First-principles data

formula, symmetry, system, functional, remark, surface energy [J/m2]
ordered InAs0.5Sb0.5, No. 156, "(11-20) surface plane, 8.9 Å film", SCAN, doubtful: it includes the strain energy of another functional's geometry, 0.4
PdNiGeSi, No. 31, "(100) surface plane, 3.5 Å film", r²SCAN, doubtful: it includes the strain energy of another functional's geometry, 1.2
TlTaS3, No. 62, "(010) surface plane, 7.1 Å film", PET-OMat-S (machine-learned potential), -, 0.1
BPC2, P2221, "(110) surface, 8.6 Å film", GGA-PBEsol, -, 2.1